Computed values

Task: estimate the HSE06 result for LaNRu<sub>2</sub>Si<sub>2</sub> (I4/mmm, No. 139).
Answer: c<sub>33</sub> 272.3 GPa, c<sub>44</sub> 66.45 GPa, ν (Hill average) 0.337, polycrystalline longitudinal sound velocity 6.254 km s⁻¹, v<sub>t</sub> (polycrystal) 3.102 km s⁻¹ and Θ<sub>D</sub> (elastic) 412.8 K

Q: What does PBEsol give for Pb3S2Se (P-3m1)?
A: The c<sub>33</sub> is 83.19 GPa, the c<sub>44</sub> is 50.07 GPa, the ν (Hill average) is 0.267, the polycrystalline longitudinal sound velocity is 3.559 km s⁻¹, the v<sub>t</sub> (polycrystal) is 2.008 km s⁻¹ and the Θ<sub>D</sub> (elastic) is 222.9 K.

Task: estimate the PBEsol result for Ba3Zr2SnO9 (P-3m1).
Answer: c<sub>33</sub> 276.9 GPa, c<sub>44</sub> 101.9 GPa, ν (Hill average) 0.251, polycrystalline longitudinal sound velocity 6.606 km s⁻¹, v<sub>t</sub> (polycrystal) 3.809 km s⁻¹ and Θ<sub>D</sub> (elastic) 517.7 K

Q: What does PBEsol give for CGa<sub>2</sub>NSc<sub>4</sub> (P-3m1, No. 164)?
A: The c<sub>33</sub> is 207.9 GPa, the c<sub>44</sub> is 63.35 GPa, the ν (Hill average) is 0.225, the polycrystalline longitudinal sound velocity is 6.663 km s⁻¹, the v<sub>t</sub> (polycrystal) is 3.968 km s⁻¹ and the Θ<sub>D</sub> (elastic) is 518.5 K.